Simulation summary

monoclinic HfO$_2$ (P2$_1$/c, no. 14), W$_{\mathrm{Hf}}$-Zr$_{\mathrm{Hf}}$ complex, charge 0, spin 1, about C1 symmetry, nucleus: Hf with 7 O at 2.04 to 2.25 Å, 3.41 Å from the atom with the most spin by DD-PBE0 on HSE06 geometries (remark: hardly checked against measurements for such a metal; the isotropic part lacks core polarization) => isotropic component of the ¹⁷⁷Hf hyperfine tensor 8.58 MHz, axial part (A∥ − A$_{iso}$)/2 of the ¹⁷⁷Hf hyperfine tensor 0.29 MHz